rSCAN run on TiNi2Pt [#123], +3% biaxial strain in the (001) plane, other dimensions held (remark: doubtful: the average over energy may be far from the value at the Fermi level itself, and can even change the other way) finished: average DOS within approximately ±0.2 eV of the Fermi level = 0.479 states/eV per atom
LAK run on Zr3NbCN3 [#38] finished: average DOS within approximately ±0.2 eV of the Fermi level = 0.309 states/eV per atom
r2SCAN run on CrCo7 [#123], +1.5% biaxial strain in the (001) plane finished: average DOS within approximately ±0.2 eV of the Fermi level = 0.838 states/eV per atom, degree of spin polarisation around E_F = 5.99 %, maximum spin magnetic moment on a single atom = 2.660 Bohr magnetons
PBEsol run on Sc2CoSiGe [C2/m] finished: average DOS within approximately ±0.2 eV of the Fermi level = 0.635 states/eV per atom
LDA run on Nb8Al [#139], on the lattice of Nb8In finished: average DOS within approximately ±0.2 eV of the Fermi level = 1.123 states/eV per atom
optB86b-vdW run on Zr5Te4 [I4/m], -1.5% biaxial strain in the (001) plane finished: average DOS within approximately ±0.2 eV of the Fermi level = 0.597 states/eV per atom
r2SCAN+D4 run on Zn3CuS4 [#215] finished: average DOS within approximately ±0.2 eV of the Fermi level = 0.618 states/eV per atom
PBEsol run on Co3CuNi4 [#8], +1.5% biaxial strain in the (001) plane finished: average DOS within approximately ±0.2 eV of the Fermi level = 1.164 states/eV per atom, degree of spin polarisation around E_F = -71.77 %, maximum spin magnetic moment on a single atom = 1.740 Bohr magnetons, strain energy per atom = 6.480 meV per atom, ⟨σ_∥⟩ (tension positive) = 6.332 GPa
PBEsol run on V3NP [I4/mcm], on the lattice of Cr3NP finished: average DOS within approximately ±0.2 eV of the Fermi level = 0.803 states/eV per atom
LAK run on Ta5Cr4 [I4/mmm], -2% biaxial strain in the (110) plane finished: average DOS within approximately ±0.2 eV of the Fermi level = 0.740 states/eV per atom
rVV10 run on ordered Ta1.5Nb0.5WAg [#25], at 12 GPa finished: average DOS within approximately ±0.2 eV of the Fermi level = 0.807 states/eV per atom
r2SCAN run on Cu3Au-type PtCu3, -1% biaxial strain in the (110) plane finished: average DOS within approximately ±0.2 eV of the Fermi level = 0.422 states/eV per atom, strain energy per atom = 2.174 meV per atom, ⟨σ_∥⟩ (tension positive) = -2.893 GPa
PBEsol run on Ba2WTiO6 [#225] finished: average DOS within approximately ±0.2 eV of the Fermi level = 0.284 states/eV per atom, Hill shear modulus = 104.4 GPa, Hill Young's modulus E_H = 263.8 GPa, ν_VRH = 0.263, polycrystalline longitudinal sound velocity = 6.442 km s⁻¹, S-wave velocity of the polycrystalline material = 3.652 km s⁻¹
HSE06 run on Ta2RuC [#194], at 15 GPa finished: average DOS within approximately ±0.2 eV of the Fermi level = 0.444 states/eV per atom
r2SCAN run on HfTi3Ge4 [Pmmm], +3.38% shear strain between [100] and [010] finished: average DOS within approximately ±0.2 eV of the Fermi level = 0.432 states/eV per atom, strain energy per atom = 1.659 meV per atom, shear stress component = 1.005 GPa
SCAN+rVV10 run on MgNi8 [#139] finished: average DOS within approximately ±0.2 eV of the Fermi level = 0.957 states/eV per atom, degree of spin polarisation around E_F = -66.35 %, maximum spin magnetic moment on a single atom = 0.640 Bohr magnetons